At the DFT-PBEsol level, intermetallic SrCuPb [P6_3/mmc] shows a calculated band-gap energy of 0.0 eV.

At the DFT-HSE06 level, C26H18N4Ni [Cmc21] shows a calculated band-gap energy of 2.2 eV.

According to DFT-HSE06, Cs4RbAuO2Se [P4/mmm] has a calculated band-gap energy of 2.3 eV.

According to revTPSS, NiPbH6 (nickel lead hydride) [R-3m] (biaxially strained by +2.4% in the (10-10) plane) has a calculated band-gap energy of 2.5 eV.